First-principles data

r2SCAN gives Mn5B3 (space group I4/mcm) an unscreened Drude plasma energy of 2.90 eV, a minimum unscreened plasma energy over polarizations of 2.61 eV, a ħω of the lowest plasmon of 23.62 eV, a percentage of solar radiation absorbed by an opaque slab of 41 %, a VLT (10 nm film) of 19 % and a spectral width of the hyperbolic regime of 0.00 eV.
r2SCAN predicts that MgTi3N4 (space group Cmmm) has an unscreened Drude plasma energy of 5.10 eV, a minimum unscreened plasma energy over polarizations of 4.97 eV, a ħω of the lowest plasmon of 11.71 eV, a percentage of solar radiation absorbed by an opaque slab of 49 %, a VLT (10 nm film) of 68 % and a spectral width of the hyperbolic regime of 0.00 eV.
r2SCAN gives Sc2Co3Zn (space group R-3m) an unscreened Drude plasma energy of 4.25 eV, a minimum unscreened plasma energy over polarizations of 3.78 eV, a ħω of the lowest plasmon of 13.94 eV, a plasmonic quality factor −ε_1/ε_2 at 633 nm of 0.13, a percentage of solar radiation absorbed by an opaque slab of 40 % and a VLT (10 nm film) of 24 %.
r2SCAN gives La2Ru3Al (space group P63/mmc) an unscreened Drude plasma energy of 3.46 eV, a minimum unscreened plasma energy over polarizations of 3.10 eV, a ħω of the lowest plasmon of 12.82 eV, a plasmonic quality factor −ε_1/ε_2 at 633 nm of 0.06, a percentage of solar radiation absorbed by an opaque slab of 36 % and a VLT (10 nm film) of 17 %.
r2SCAN gives TiBe2 (space group Fd-3m) an unscreened Drude plasma energy of 3.67 eV, a ħω of the lowest plasmon of 18.06 eV, a percentage of solar radiation absorbed by an opaque slab of 42 %, a VLT (10 nm film) of 23 % and a mean imaginary part of the interband dielectric function from 800 to 2500 nm of 38.
r2SCAN predicts that Ta2Ru3Zn (space group P4/mmm) has an unscreened Drude plasma energy of 2.69 eV, a minimum unscreened plasma energy over polarizations of 0.75 eV, a ħω of the lowest plasmon of 15.84 eV, a percentage of solar radiation absorbed by an opaque slab of 45 %, a VLT (10 nm film) of 14 % and a spectral width of the hyperbolic regime of 0.00 eV.
r2SCAN+rVV10 predicts that BaCoZnP (space group P4/nmm) has an unscreened Drude plasma energy of 4.63 eV, a minimum unscreened plasma energy over polarizations of 2.01 eV, a ħω of the lowest plasmon of 10.62 eV, a plasmonic quality factor −ε_1/ε_2 at 633 nm of 0.66, a percentage of solar radiation absorbed by an opaque slab of 40 % and a VLT (10 nm film) of 44 %.
r2SCAN gives Mg3Au12Ga (space group P4/mmm) an unscreened Drude plasma energy of 6.89 eV, a minimum unscreened plasma energy over polarizations of 6.40 eV, a plasmonic quality factor −ε_1/ε_2 at 633 nm of 1.1, a percentage of solar radiation absorbed by an opaque slab of 23 %, a VLT (10 nm film) of 39 % and a spectral width of the hyperbolic regime of 0.00 eV.
r2SCAN predicts that Sr2Ni4Ga3Sn (space group P-4m2) has an unscreened Drude plasma energy of 4.21 eV, a minimum unscreened plasma energy over polarizations of 2.91 eV, a ħω of the lowest plasmon of 12.36 eV, a plasmonic quality factor −ε_1/ε_2 at 633 nm of 0.70, a percentage of solar radiation absorbed by an opaque slab of 35 % and a VLT (10 nm film) of 36 %.
r2SCAN gives Th8Al4H11 (space group P-42m) an unscreened Drude plasma energy of 1.38 eV, a ħω of the lowest plasmon of 14.75 eV, a plasmonic quality factor −ε_1/ε_2 at 633 nm of 0.27, a percentage of solar radiation absorbed by an opaque slab of 39 %, a VLT (10 nm film) of 24 % and a spectral width of the hyperbolic regime of 0.00 eV.
r2SCAN gives SrAg4Ga2 (space group P42/mnm) an unscreened Drude plasma energy of 4.96 eV, a minimum unscreened plasma energy over polarizations of 4.81 eV, a ħω of the lowest plasmon of 8.82 eV, a plasmonic quality factor −ε_1/ε_2 at 633 nm of 0.65, a percentage of solar radiation absorbed by an opaque slab of 31 % and a VLT (10 nm film) of 28 %.
r2SCAN gives ScNbSi (space group I4/mmm) an unscreened Drude plasma energy of 3.42 eV, a minimum unscreened plasma energy over polarizations of 2.41 eV, a ħω of the lowest plasmon of 16.98 eV, a percentage of solar radiation absorbed by an opaque slab of 43 %, a VLT (10 nm film) of 23 % and a spectral width of the hyperbolic regime of 0.00 eV.
r2SCAN predicts that CaPdN (space group P42/mmc) has an unscreened Drude plasma energy of 4.42 eV, a minimum unscreened plasma energy over polarizations of 1.23 eV, a ħω of the lowest plasmon of 10.66 eV, a percentage of solar radiation absorbed by an opaque slab of 52 %, a VLT (10 nm film) of 62 % and a spectral width of the hyperbolic regime of 0.77 eV.
r2SCAN predicts that Pd3Au2Zn2 (space group R-3m) has an unscreened Drude plasma energy of 5.48 eV, a minimum unscreened plasma energy over polarizations of 5.42 eV, a plasmonic quality factor −ε_1/ε_2 at 633 nm of 0.38, a percentage of solar radiation absorbed by an opaque slab of 36 %, a VLT (10 nm film) of 28 % and a spectral width of the hyperbolic regime of 0.00 eV.
r2SCAN gives CaPtInSn (space group Cmc21) an unscreened Drude plasma energy of 4.32 eV, a minimum unscreened plasma energy over polarizations of 3.87 eV, a ħω of the lowest plasmon of 12.36 eV, a percentage of solar radiation absorbed by an opaque slab of 43 %, a VLT (10 nm film) of 28 % and a spectral width of the hyperbolic regime of 0.00 eV.
r2SCAN predicts that Sc2MgNi2 (space group P4/mbm) has an unscreened Drude plasma energy of 3.91 eV, a minimum unscreened plasma energy over polarizations of 2.82 eV, a ħω of the lowest plasmon of 12.54 eV, a plasmonic quality factor −ε_1/ε_2 at 633 nm of 0.44, a percentage of solar radiation absorbed by an opaque slab of 36 % and a VLT (10 nm film) of 31 %.
r2SCAN+rVV10 gives CaRhBi2 (space group Cmcm) an unscreened Drude plasma energy of 3.50 eV, a minimum unscreened plasma energy over polarizations of 2.64 eV, a ħω of the lowest plasmon of 14.67 eV, a percentage of solar radiation absorbed by an opaque slab of 47 %, a VLT (10 nm film) of 28 % and a spectral width of the hyperbolic regime of 0.00 eV.
r2SCAN gives SrIr2Si2 (space group P4/nmm) an unscreened Drude plasma energy of 4.12 eV, a minimum unscreened plasma energy over polarizations of 2.07 eV, a ħω of the lowest plasmon of 17.13 eV, a plasmonic quality factor −ε_1/ε_2 at 633 nm of 0.38, a percentage of solar radiation absorbed by an opaque slab of 41 % and a VLT (10 nm film) of 35 %.
r2SCAN gives Sr2Au4Sn3Bi (space group P-4m2) an unscreened Drude plasma energy of 4.33 eV, a minimum unscreened plasma energy over polarizations of 3.61 eV, a ħω of the lowest plasmon of 11.59 eV, a plasmonic quality factor −ε_1/ε_2 at 633 nm of 0.34, a percentage of solar radiation absorbed by an opaque slab of 38 % and a VLT (10 nm film) of 33 %.
r2SCAN predicts that Ca3Pt8Au (space group R3m) has an unscreened Drude plasma energy of 4.19 eV, a minimum unscreened plasma energy over polarizations of 4.04 eV, a plasmonic quality factor −ε_1/ε_2 at 633 nm of 0.32, a percentage of solar radiation absorbed by an opaque slab of 37 %, a VLT (10 nm film) of 25 % and a spectral width of the hyperbolic regime of 0.00 eV.
r2SCAN predicts that Sc5Ir6Al (space group Immm) has an unscreened Drude plasma energy of 2.19 eV, a minimum unscreened plasma energy over polarizations of 2.11 eV, a ħω of the lowest plasmon of 13.87 eV, a plasmonic quality factor −ε_1/ε_2 at 633 nm of 0.45, a percentage of solar radiation absorbed by an opaque slab of 39 % and a VLT (10 nm film) of 35 %.
r2SCAN predicts that Zr2TiPt9 (space group P4/mmm) has an unscreened Drude plasma energy of 1.96 eV, a minimum unscreened plasma energy over polarizations of 1.64 eV, a ħω of the lowest plasmon of 12.47 eV, a percentage of solar radiation absorbed by an opaque slab of 42 %, a VLT (10 nm film) of 10 % and a spectral width of the hyperbolic regime of 0.00 eV.
r2SCAN gives MgZrIn2 (space group I4/mmm) an unscreened Drude plasma energy of 4.08 eV, a minimum unscreened plasma energy over polarizations of 2.77 eV, a ħω of the lowest plasmon of 12.87 eV, a percentage of solar radiation absorbed by an opaque slab of 45 %, a VLT (10 nm film) of 22 % and a spectral width of the hyperbolic regime of 0.00 eV.
r2SCAN predicts that La2Ni2Ge (space group C2/c) has an unscreened Drude plasma energy of 1.81 eV, a minimum unscreened plasma energy over polarizations of 1.43 eV, a ħω of the lowest plasmon of 13.05 eV, a percentage of solar radiation absorbed by an opaque slab of 44 %, a VLT (10 nm film) of 20 % and a spectral width of the hyperbolic regime of 0.00 eV.